First-principles data

crystal & case & method & result \\
\hline
the second intermediate in the aqueous cleavage of the Si-Si bond of Si(SiH3)F2-SiH3 (a cluster model of silicon) by HF2⁻ & 1 further explicit water, etchant at 1 mol/L, associative path; at this point: with the bond broken and a new group on the center & ωB97M-V/SMD//B3LYP-D4 & q_IAO(central Si) 1.66 e; intrinsic atomic orbital (IAO) charge of the departing silicon -0.26 e \\
the third intermediate in the aqueous cleavage of the Si-Sn bond of SiH2(OH)-SnH3 (a cluster model of SiGeSn) by HF2⁻ & 3 further explicit waters, etchant at 1 mol/L, associative path; at this point: with the bond broken and a new group on the center & ωB97M-V/SMD//B3LYP-D4 & q_IAO(central Si) 1.45 e; intrinsic atomic orbital (IAO) charge of the departing tin -0.19 e \\
INT2 for Si–Ge bond cleavage in SiH2(GeH3)-GeH3 (SiGe cluster model) by aqueous OH⁻ & 4 further explicit waters, etchant at 1 mol/L, associative path; at this point: with the bond broken and a new group on the center & ωB97M-V/SMD//B3LYP-D4 & q_IAO(central Si) 0.88 e; intrinsic atomic orbital (IAO) charge of the departing germanium -0.36 e; Si–O Wiberg index for the newly created bond 0.75 \\
intermediate in the aqueous cleavage of the Si-Si bond of Si(OH)-Si at a corner of a ten-atom cage cut from silicon and capped with H, as on a (111) face (a cluster model of silicon) by OH⁻ with N(CH3)4⁺ & 3 further explicit waters, etchant at 1 mol/L, its parts already together, direct path with no adduct; at this point: with the bond broken and a new group on the center & ωB97M-V/SMD//B3LYP-D4 & q_IAO(central Si) 1.09 e; intrinsic atomic orbital (IAO) charge of the departing silicon -0.31 e \\
the third intermediate in the aqueous cleavage of the Si-Ge bond of SiF3-Ge(GeH3)3 (a cluster model of SiGe) by OH⁻ & 3 further explicit waters, etchant at 1 mol/L, associative path; at this point: with the bond broken and a new group on the center & ωB97M-V/SMD//B3LYP-D4 & q_IAO(central Si) 2.03 e; intrinsic atomic orbital (IAO) charge of the departing germanium -0.45 e \\
third transition state in the aqueous cleavage of the Si-P bond of SiH2(OH)-PH2 (a cluster model of phosphorus-doped silicon) by water (helped by NH3) & 3 further explicit waters, etchant at 1 mol/L, associative path; at this point: H transfer & ωB97M-V/SMD//B3LYP-D4 & q_IAO(central Si) 1.35 e; intrinsic atomic orbital (IAO) charge of the departing phosphorus -0.42 e \\
the third transition state in the aqueous cleavage of the Si-Si bond of SiF3-SiH2PH2 (a cluster model of phosphorus-doped silicon) by OH⁻ & 3 further explicit waters, etchant at 1 mol/L, associative path; at this point: 2 H transfers & ωB97M-V/SMD//B3LYP-D4 & q_IAO(central Si) 2.10 e; intrinsic atomic orbital (IAO) charge of the departing silicon -0.20 e \\
second intermediate in the aqueous cleavage of the Si-H bond of SiH(GeH3)2-H (a cluster model of SiGe) by water (helped by NH3) & 3 further explicit waters, etchant at 1 mol/L, associative path; at this point: with the bond broken and a new group on the center & ωB97M-V/SMD//B3LYP-D4 & q_IAO(central Si) 0.76 e; intrinsic atomic orbital (IAO) charge of the departing hydrogen -0.56 e; Si–O Wiberg index for the newly created bond 0.76 \\